Calculated properties

formula & case & functional & remark & result \\
\hline
gaseous HNO3 & name: nitric acid & binary-encounter-Bethe (BEB) theory on Hartree-Fock orbitals with an ωB97M-V threshold & not checked against measurements & total electron-impact ionization cross section Q$_{ion}$(15 eV) 0.175 Å² \\
gaseous PF3 & name: phosphorus trifluoride & binary-encounter-Bethe (BEB) theory on G0W0 levels//ωB97X-D3(BJ) & not checked against measurements & total electron-impact ionization cross section Q$_{ion}$(15 eV) 0.184 Å²; total electron-impact ionization cross section Q$_{ion}$(20 eV) 0.869 Å²; total electron-impact ionization cross section Q$_{ion}$(30 eV) 2.74 Å²; total electron-impact ionization cross section Q$_{ion}$(50 eV) 4.78 Å²; total electron-impact ionization cross section Q$_{ion}$(70 eV) 5.63 Å²; total electron-impact ionization cross section Q$_{ion}$(100 eV) 6.00 Å² \\
gaseous AlFCl2 & name: dichlorofluoroaluminium & binary-encounter-Bethe (BEB) theory on G0W0 levels//ωB97X-D3(BJ) & not checked against measurements & total electron-impact ionization cross section Q$_{ion}$(15 eV) 0.775 Å²; total electron-impact ionization cross section Q$_{ion}$(20 eV) 3.08 Å²; total electron-impact ionization cross section Q$_{ion}$(30 eV) 6.35 Å²; total electron-impact ionization cross section Q$_{ion}$(50 eV) 9.11 Å²; total electron-impact ionization cross section Q$_{ion}$(70 eV) 9.74 Å²; total electron-impact ionization cross section Q$_{ion}$(100 eV) 9.53 Å² \\
gaseous GaF3(OMe2) & name: (dimethyl ether)trifluorogallium & binary-encounter-Bethe (BEB) theory on G0W0 levels//ωB97X-D3(BJ) & not checked against measurements & total electron-impact ionization cross section Q$_{ion}$(15 eV) 0.306 Å²; total electron-impact ionization cross section Q$_{ion}$(20 eV) 2.52 Å²; total electron-impact ionization cross section Q$_{ion}$(30 eV) 6.68 Å²; total electron-impact ionization cross section Q$_{ion}$(50 eV) 11.1 Å²; total electron-impact ionization cross section Q$_{ion}$(70 eV) 12.8 Å²; total electron-impact ionization cross section Q$_{ion}$(100 eV) 13.4 Å² \\
gaseous AgF2 & name: silver difluoride & binary-encounter-Bethe (BEB) theory on Hartree-Fock orbitals with an ωB97M-V threshold & not checked against measurements & total electron-impact ionization cross section Q$_{ion}$(15 eV) 0.107 Å²; total electron-impact ionization cross section Q$_{ion}$(20 eV) 0.901 Å² \\
gaseous BH2(CF3) & name: (trifluoromethyl)borane & binary-encounter-Bethe (BEB) theory on G0W0 levels//ωB97X-D3(BJ) & not checked against measurements & total electron-impact ionization cross section Q$_{ion}$(15 eV) 0.120 Å²; total electron-impact ionization cross section Q$_{ion}$(20 eV) 1.13 Å²; total electron-impact ionization cross section Q$_{ion}$(30 eV) 3.51 Å²; total electron-impact ionization cross section Q$_{ion}$(50 eV) 6.02 Å²; total electron-impact ionization cross section Q$_{ion}$(70 eV) 7.01 Å²; total electron-impact ionization cross section Q$_{ion}$(100 eV) 7.40 Å² \\